Calculated properties

| Formula | Case | Theory | Remark | Result |
|---|---|---|---|---|
| gas-phase reaction Ga(CH₃)₃ + CH₃SH → Ga(CH₃S)(CH₃)₂ + CH₄ | - | transition-state theory with Eckart tunneling on CCSD(T)//ωB97X-D3(BJ) | the same calculation in ωB97M-V missed its lab check on rates; its basis overbinds saddles with such heavy atoms, so the barrier is probably too low | log10 k at 100 °C (high-pressure limit, k in cm³ molecule⁻¹ s⁻¹) -20.3; log10 k at 200 °C (high-pressure limit, k in cm³ molecule⁻¹ s⁻¹) -19.1; log10 k at 300 °C (high-pressure limit, k in cm³ molecule⁻¹ s⁻¹) -18.2; log10 k at 400 °C (high-pressure limit, k in cm³ molecule⁻¹ s⁻¹) -17.5 |
| glassy WO₃ | reaction W-O + H2S → W-SH + H-O of one molecule with one W-O bond, lowest among the bonds of this kind examined | r2SCAN+rVV10 | this method missed its lab check on reaction energies; a learned potential made the glass; its cells are open ones, with large voids; the search is unsure in glasses with a metal; the attacked bond doesn't fully break | energy of the product minus that of the free molecule plus the empty glass -1.06 eV |
| reaction Al(N(CH₃)₂)2* + CuI* → Al(N(CH₃)₂)2I* + Cu* on Al/Cu-terminated η2-CuAl(001) (axes b < c < a) | - | RPBE//rev-vdW-DF2 | - | Ea relative to separately adsorbed reactants 0.85 eV |
| CH₃Br_ads → CH₃_ads + Br_ads on silicon-terminated Mo₅Si₃(110) | - | rev-vdW-DF2 | this method missed its lab check | barrier height from the adsorbed reactant to the transition state 0.40 eV; TS energy vs. gas-phase reactant -0.21 eV |
| wurtzite GaN | iron-for-gallium substitution paired with a silicon-for-gallium substitution, charge +1, spin 5/2, about C1 symmetry, nucleus: Ga with 4 N at 1.94 to 1.96 Å, 3.19 Å from the atom with the most spin | DD-PBE0 on HSE06 geometries | - | ⁶⁹Ga quadrupole coupling constant 4.88 MHz; N↑ − N↓ in the atom's Voronoi cell 0.010 electrons |
| otherwise clean GaAs(110) | reaction H* + H* → H2(g) (recombinative desorption) at two bonded surface atoms (Ga-H and P-H), 1.35 nm² cell | HSE06-D3(BJ)//r2SCAN+rVV10 | r2SCAN+rVV10 missed its lab check on barriers; a higher saddle may lie on the way | activation barrier 1.77 eV; reverse reaction barrier relative to the adsorbed product state 1.33 eV |
| α-cristobalite SiO₂(101) surface with 4.9 single silanol groups per nm² | band of the O-H stretch of weakly hydrogen-bonded OH bonded to Hf and Si (one mode per cell) at the reacting site after the step Hf-O-H* + TiCl4 → Hf-O-TiCl3* + HCl (earlier: HfCl4 binds at O-H and loses Cl as HCl, then H2O replaces the grafted group's Cl with OH, releasing HCl (three times)), 1.6 nm² supercell | rev-vdW-DF2 | the product may have lower forms | ⟨d⟩ of the stretching bonds 0.990 Å |
| the reaction SiH3N(CH3)2* → SiH2N(CH3)2* + H* on Si-terminated CoSi2(111) precovered with 3.4 acac per nm² | 1.49 nm² cell, acac: acetylacetonate | r2SCAN+rVV10//rev-vdW-DF2 | the same calculation in rev-vdW-DF2 missed its lab check on clean surfaces' barriers; the layer has a lower arrangement that the search missed; the surface itself rearranges; counts from the reactant's rearranged layer; the top may be too high, as its layer is in a higher form than the reactant's | TS energy vs. gas-phase reactant 1.18 eV |
| AlN(10-10), with one NH2 on each top Al and one H on each top N | reaction N-H* + AlHMe2 → N-AlMe2* + H2 (first ligand exchange), 0.93 nm² cell | RPBE//r2SCAN+rVV10 | not checked against measurements | adsorption energy prior to reaction, negative for binding -0.69 eV; net reaction energy including product desorption, from separated reactants to separated products -1.18 eV; best-site reaction energy including product desorption, from separated reactants to separated products (best of the sites found) -1.10 eV; ΔE_rxn from the separated reactants to the adsorbed products, prior to desorption -0.01 eV |
| layered hexagonal phase of GaN with an indium cation fraction of 8.33%, constrained to stay flat | epitaxial constraint: wurtzite-phase (0001), biaxial strain -3%, single quasirandom configuration, Ga₄₄In₄N₄₈ | r2SCAN+rVV10 | - | Ga effective coordination number 3.2; average bond length lav of Ga 1.850 Å; In effective coordination number 3.3; average bond length lav of In 2.069 Å; N effective coordination number 3.1; average bond length lav of N 1.857 Å |
| initially adsorbate-free Mo(110) slab with F added at an areal density of 1.2 nm⁻² | recoil ejection of MoF from the surface, kick along the outward normal to the group MoF as a whole with ligands that it shared with its neighbours, which has 10 Mo-Mo and 2 F-Mo bonds to the surface and whose Mo lies 1.48 Å below the highest atom, 0.84 nm² cell at 0 K | RPBE on r2SCAN geometries | the same calculation in r2SCAN missed its lab check on differences between elements' cohesive energies | frozen-fragment dissociation energy for loss of neutral MoF 7.77 eV |
| a-Ta₂O₅ functionalized with OH at 4.7 groups/nm² | C atom (in C9H24N3Zr; bonded to 3 H and C; one of 3 alike) of the adsorbed product of the step O-H* + Zr(NEtMe)4 → O-Zr(NEtMe)3* + HNEtMe, coverage = 0.79/nm2 | PBEsol ΔSCF on r2SCAN+rVV10 geometries | not checked against measurements; one small patch, and a learned potential made the glass; the surface is metastable, as it has a lower form; the product may have lower forms | core-level C 1s binding-energy shift relative to C bonded to 3 H and C in gaseous Zr(NEtMe)4 -0.73 eV |
| monoclinic HfO₂ | nickel interstitial defect, net magnetization 1 μB (q = -1), 0 μB (q = -2) | r2SCAN | one charge is never the lowest (negative U); one vibration describes it poorly; such barriers missed their lab check, and real ones can be far lower | classical activation energy for electron capture at charge -1, from the CC diagram 0.25 eV |
| H-covered 4H-SiC(11-20) | neutral O atom on C's site, 1.07 nm² cell | rev-vdW-DF2//r2SCAN+rVV10 | r2SCAN+rVV10 missed its lab check; the dopant has lost some of that site's bonds | segregation energy to the third atomic layer referenced to the fifth, negative if favourable -0.14 eV; segregation energy from the fifth atomic layer to the top atomic layer, with that site's H gone to the gas as ½ H2 (negative if favourable) -1.43 eV |
| a-Si₃N₄ surface model with NH₂ and NH terminations (areal densities of 4.3 and 4.3 nm⁻², respectively) | gain peak (mostly the antisymmetric C-H stretch of CH3 bonded to N) in the infrared difference spectrum (after less before, reacting groups only, field normal to the surface, 20 cm-1 line width) of the step N-H* + Hf(NMe2)4 → N-Hf(NMe2)3* + HNMe2, 1.2 nm² supercell | r2SCAN+rVV10 | such values missed their lab check in r2SCAN+rVV10; one small patch, and a learned potential made the glass; the product may have lower forms | ν̃_harm 2965 1/cm |
| reaction AlI3* → AlI2* + I* on Al-terminated γ-TiAl(110) precovered with 4.4 N(CH3)2 per nm² | 1.37 nm² surface supercell | optB88-vdW//rev-vdW-DF2 | the same calculation in rev-vdW-DF2 missed its lab check on clean surfaces' barriers; the saddle has no imaginary mode on a rigid slab; the layer rearranges into a higher form than its reference, and a lower one may exist; the clean surface's value is doubtful; it binds differently on the clean surface | transition-state energy relative to that on the clean surface, both referenced to the gas phase 2.43 eV |
| substitutional Cu_Al at the coincidence boundary between NiAl (110) and N-terminated wz-AlN (000-1) | 0.93 nm² of interface per solute atom, surface cell ratio 8:11, relative rotation 12.4°, residual AlN strain 3.7% / -2.7% | RPBE | the same calculation in r2SCAN missed its lab check; an idealized interface, with no sites tried inside the AlN; the conductor would break within itself first | Rice-Wang strengthening energy per solute atom (positive = strengthening, negative = embrittling), solute remaining on the NiAl surface -0.22 eV |
| splitting of the silicon–oxygen bond in Si(OH)₃-OH by an F⁻ ion in water | 1 extra explicit H2O, 1 M etchant, associative mechanism | ωB97M-V/C-PCM//B3LYP-D4 | this method missed its lab check; with so few waters the separated reactants lie too high, so the etchant seems too reactive | Gibbs free energy of association of the separated reactants into the reactant complex at 25 °C -17.3 kJ mol⁻¹; first transition-state free energy referenced to the reactants at infinite separation (silicon–fluorine bond formation, 25 °C) 4.1 kJ mol⁻¹; relative Gibbs energy of the intermediate adduct (25 °C, separated reactants taken as zero) -9.4 kJ mol⁻¹; Gibbs free energy of TS2 (Si–O bond cleavage with H transfer) relative to the separated reactants at 25 °C 40.7 kJ mol⁻¹; product-complex free energy at 25 °C, referenced to the free reactants -0.4 kJ mol⁻¹ |
| short-circuited RuO₂(100)/Hf₀.₅Zr₀.₅O₂(001)/RuO₂(100) capacitor with a polar Pca2_1 film and O-terminated electrodes | 8 cation planes thick, ordered alloy, rutile RuO2 strained to fit the film, abrupt single-domain model, polarization counted from cubic fluorite, with 1/2 O added and 1/2 H added for each outermost cation at its top interface, polarized toward the top interface, at the interface that the polarization points away from | r2SCAN+rVV10 | not checked against measurements | 2D density of Hf(film)···Ru(electrode) close contacts 6.3 per nm²; min. contact length (film Hf to electrode Ru) 3.09 Å; average Hf(film)–Ru(electrode) contact distance 3.25 Å |
| cubic diamond (C) | silicon at a substitutional site paired with a hydrogen interstitial defect, net spin moment: 0 μB for charge +1, 1 μB for charge 0, metastable defect configuration for charge +1 | HISS | the pair isn't bound at some charges; this method missed its lab check | (0/1+) thermodynamic transition level above the valence band edge 2.21 eV; (0/1+) thermodynamic transition level below the conduction band edge 3.81 eV |
| SiF₄ adsorbed on germanium (100)-(2×1) with one OH and one H on every dimer, the OH groups lined up on the same side of the row | molecularly adsorbed at 0.78 per nm² | HSE06-D3//r2SCAN+rVV10 | not checked against measurements | electronic adsorption energy ΔE_ads, exothermic negative -0.59 eV |
| gaseous CF3COMe | name: 1,1,1-trifluoroacetone | G0W0@ωB97X-D3(BJ)//ωB97X-D3(BJ) | - | EB of occupied level 1 (numbered from the HOMO, degenerate levels grouped) 11.1 eV; EB of occupied level 2 (numbered from the HOMO, degenerate levels grouped) 14.1 eV; EB of occupied level 3 (numbered from the HOMO, degenerate levels grouped) 14.7 eV; EB of occupied level 4 (numbered from the HOMO, degenerate levels grouped) 15.7 eV; EB of occupied level 5 (numbered from the HOMO, degenerate levels grouped) 16.0 eV; EB of occupied level 6 (numbered from the HOMO, degenerate levels grouped) 16.2 eV |
| TiBr₄(g) + 4 SiH₃CH₃(g) → TiSi₂(s) + 2 SiBr₂(g) + 4 H₂(g) + 4 CH₄(g) | - | ωB97M(2) with measured sublimation enthalpies and rev-vdW-DF2's formation energy of the solid | the same calculation in ωB97M-V missed its lab check | enthalpy of reaction at 298 K 1.46 eV |
| the aqueous half-reaction [TiOCl(H2O)4]⁺ + e⁻ ⇌ [TiCl(OH)2(H2O)3] | - | r2SCAN-D4/SMD//B3LYP-D4 with 12 explicit outer waters | the method's mean absolute error on like measurements is 0.30 V | standard potential E° vs. SHE -0.78 V |